Calculations on an O atom (bonded to 1 In, 1 Ga and 1 Zn; 2.93 Å from the defect) at an O vacancy (charge 0; the missing O was bonded to 2 Ga and 1 Zn; nearest metals Ga at 1.6 Å, Ga at 1.6 Å, Zn at 2.0 Å, Zn at 3.8 Å and In at 3.8 Å) in amorphous-phase InGaZnO₄ with HSE06 on r2SCAN geometries (remark: such values missed their lab check; a learned potential made the glass) yield a ¹⁷O quadrupolar coupling constant C_Q of 5.89 MHz.